First-principles data

OH-terminated amorphous HfO₂ (6.7 OH nm⁻²), reaction [C4H9O3P]H* + Hf(NEtMe)4 → [C4H9O3P]Hf(NEtMe)3* + HNEtMe (Hf(NEtMe)4 = tetrakis(ethylmethylamido)hafnium) at a full inhibitor layer of butylphosphonic acid (bound by BuPO3H2 + OH* → PC4H10O3* + H2O; 3.3 per nm²), less one molecule per cell,, A = 1.19 nm², P = 10 Pa / transition-state theory on optB88-vdW//r²SCAN+rVV10 (remark: not checked against measurements; an unconfirmed saddle; one patch of a glass that a learned potential made; with estimated vibrations) / Arrhenius activation energy of the reaction from the adsorbed state at 250 °C: 0.71 eV / log10 of the rate constant from the adsorbed state in s⁻¹ at 250 °C: 4.3 / log10 of the reaction probability at 250 °C: -0.2
AlB2-type scandium diboride / PBEsol (remark: not checked against measurements) / square of the intraband plasma energy along the a axis: 33.6 eV² / squared Drude plasma frequency (ħω_p)² along c: 29.0 eV²
the gas-phase reaction Al(N(CH3)2)2(MeCp) → AlH(N(CH3)2)(MeCp) + CH3NCH2 / PBE0-D3(BJ) (remark: not checked against measurements) / heat of reaction, ΔH, at 298 K: 152.6 kJ/mol / reaction entropy at 298 K and 1 bar: 171 J/(mol K)
clean (110) surface of molybdenum, HfCl4 adsorbed on a full inhibitor layer of 3-hexyne (bound by hexyne → C6H9* + ½ H2; 3.3 per nm²), less one molecule per cell,, 1.54 nm² supercell / r²SCAN+rVV10 (remark: not checked against measurements; it binds more strongly between the inhibitors) / ΔE_ads for the molecularly adsorbed state (negative = stable): -0.54 eV